DFT results

1. Si(100)-2×1 surface saturated with H–Si–Si–OH dimers, all oriented the same way within a row, Cl atom (in Cl2P; bonded to P; one of 2 alike) of reacted PCl3 (split into Cl2P (on Si) and Cl (on Si)), 0.85 nm⁻² coverage: r2SCAN ΔSCF on r2SCAN+rVV10 geometries (remark: its lab check passed, but had no case like this; the surface is metastable, as it has a lower form; other products may be lower) core-level Cl 2p3/2 binding energy (from the vacuum level of the adsorbate-free surface, calibrated to one measured line) 204.08 eV
2. 180° domain wall on (110) in polar orthorhombic (Pca21) HfO2, with the tetragonal pattern reversed and the polar layers shifted by half a cell: HSE06 on r2SCAN+rVV10 geometries (remark: not checked against measurements) wall energy 763.5 mJ/m², barrier for the whole wall to move one step (with oxygen staying in its cation tetrahedron) 124.5 mJ/m²
3. individual Al adatom at the Ir(111) B-step with triangular microfacets: RPBE energy at the step's foot relative to the terrace -0.822 eV
4. AlN (P63mc), Cd on Al's site at the threading mixed (a+c) dislocation, Burgers vector 1/3⟨11-23⟩, line along [0001], glide plane (1-100), lowest core structure found, one defect per 10.0 Å of line: DFT (r2SCAN) distance from Cd to its nearest atom (in the bulk, charge -1) 2.17 Å, Löwdin charge of Cd (in the bulk, charge -1) 1.56 e
5. a-SiO2 with surface Si–CH3 groups (4.1 nm⁻²), recoil ejection of Si(CH3) from the surface, outward normal recoil of the entire Si(CH3) group, E = 30.63 eV (3 Si-O bonds to the substrate, Si depth 2.25 Å from the topmost atom), 1.45 nm² lateral cell, 0 K, 1 trajectory, ejected fragment = kicked atoms + ligands carried along − any that split off: r2SCAN molecular dynamics (remark: a learned potential made the glass) magnetic moment within the departing fragment's atomic spheres (at 42.14 fs) 0.45 μB
6. Eu-doped polar orthorhombic Hf0.5Zr0.5O2 (Pca2₁) with Eu on 12.5% of cation sites and charge-compensating vacancies on 3.12% of O sites, fully relaxed, one Hf14Zr14Eu4O62 SQS, uniform shift-across (SA) switching path through Pbcm, O passing through the cation planes: r2SCAN+rVV10 (remark: this method missed its lab check; real films switch at far lower fields) intrinsic coercive field from the path's steepest slope (forward) 19.9 MV/cm, intrinsic coercive field from the path's steepest slope (backward) 28.9 MV/cm
7. clean β-Si3N4(0001) surface, N atom (bonded to 2 C and Ti) of intact adsorbed Ti(NMe2)4, 0.67 nm⁻² coverage: r2SCAN ΔSCF on r2SCAN+rVV10 geometries (remark: not checked against measurements; the surface is metastable, as it has a lower form; at best metastable, as a reacted form is lower; less sure, as electrons probably drifted into a level that the hole pulls down) core-level N 1s binding-energy shift (relative to N bonded to 2 C and Ti in gaseous Ti(NMe2)4) 2.06 eV, final-state (screening) part of the N 1s shift (relative to N bonded to 2 C and Ti in gaseous Ti(NMe2)4) -1.24 eV
8. elementary step WF6* → WF5* + F* on the Si termination of tetragonal WSi2(112) at 6.4 nm⁻² Cl precoverage, slab cell with a surface area of 1.24 nm²: RPBE//rev-vdW-DF2 (remark: the layer has a lower arrangement that the search missed; the surface itself rearranges; may include a further rebuilding of the surface; it binds differently on the clean surface; the clean surface's value is doubtful) energy of the transition state less that on the clean surface, both relative to the gas 0.85 eV